DFT results

PBE predicts that the (10-10) surface of PdNiSi in P-62m (16.0 Å film) has a work function of 4.7 eV.
r²SCAN gives strontium digermanide(11-20) in P-3m1 (8.2-Å-thick slab) a work function of 3.6 eV.
r²SCAN gives Zr4CP4(1 0 0) in I4/mmm (9.2-Å-thick slab) a work function of 4.4 eV.
PBEsol predicts that Nb3S4(0001) in P63/m (6.7-Å-thick slab) has a work function of 4.4 eV.
WC gives a (100) film of RhGe (about 9 Å thick, with As for the outermost Ge) a work function of 4.8 eV.
BLYP predicts that the (100) surface of Pt3Au2Cu in C2/m (4.3 Å film) has a work function of 5.1 eV.
r²SCAN gives the (100) surface of BaNiS2 in P4/nmm (10.8 Å film) a work function of 3.9 eV.
PBEsol gives PtPdTe4(0 0 1) in P21/c (13.3-Å-thick slab) a work function of 4.6 eV.
When Ru (hcp, P63/mmc) is measured, the work function is 4.68 eV (polycrystal). r²SCAN predicts that the (111) surface of Ru in Fm-3m (4.4 Å film) has a work function of 5.0 eV.
PBEsol gives ScAuGe(10-10) in P63mc (14.9-Å-thick slab) a work function of 4.9 eV.
rev-vdW-DF2 predicts that the (010) surface of TaW3 in Cmmm (4.5 Å film) has a work function of 4.9 eV.
PBE predicts that W3Mo2(1 0 0) in C2/m (19.5-Å-thick slab) has a work function of 4.3 eV.
PBE+D3(BJ) predicts that a (010) surface slab of Ba2GeSi (thickness: approx. 8 Å, indexing: ordered cell, substitution: Pb for outermost Si) has a work function of 3.0 eV.
As measured, NiSi2 (Fm-3m) has a work function of 5.03 eV. PBEsol gives CaF2-type nickel disilicide(1 1 1) (6.2-Å-thick slab) a work function of 4.6 eV.
optB88-vdW predicts that Nb2AsP(0 1 0) in Imm2 (6.9-Å-thick slab) has a work function of 4.9 eV.
optB88-vdW gives a (110) surface slab of tantalum carbide (approximately 8 Å thick, with Zr on the outermost Ta sites) a work function of 3.5 eV.
PBEsol gives PdAu(11-20) in R-3m (7.1-Å-thick slab) a work function of 5.0 eV.
PBE gives CoNiSi(1 0 0) in Pnma (9.8-Å-thick slab) a work function of 4.3 eV.
PBE predicts that TiNiGe2(0 1 0) in Pmn21 (11.5-Å-thick slab) has a work function of 3.7 eV.
PBE gives a 2D sheet of titanium disulfide in P-3m1 (2-layer-thick film) a work function of 5.8 eV.
AM05 gives titanium aluminide(1 1 0) in Pmmm (9.5-Å-thick slab) a work function of 3.9 eV.
r2SCAN+rVV10 predicts that a 2D sheet of TiTaS2Te2 in C2/m (2-layer-thick film) has a work function of 4.8 eV.
PBEsol predicts that HfTi2N3(0 1 0) in C2/c (13.8-Å-thick slab) has a work function of 3.1 eV.
LDA predicts that a Br-for-Se substitution in a sheet of WSSe (1 out of 12) (remark: doubtful) has a work function of 4.4 eV.